Computed values

high quartz (SiO2), biaxial ε_∥ = -3.6%, (11-20) plane
functional: PBEsol
(11-20) out-of-plane strain: 3.818 %

rhombohedral ordered Sn0.125Ge0.75Si0.125 [R3m], biaxial ε_∥ = +2%, (11-20) plane
functional: PBEsol
(11-20) out-of-plane strain: -1.014 %

trigonal HgZnSSe [P3m1], biaxial ε_∥ = +0.5%, (11-20) plane
functional: PBEsol
(11-20) out-of-plane strain: -0.546 %

YLu2ScO6 [R3], -0.5% biaxial strain in the (11-20) plane
functional: r2SCAN
(11-20) out-of-plane strain: 0.312 %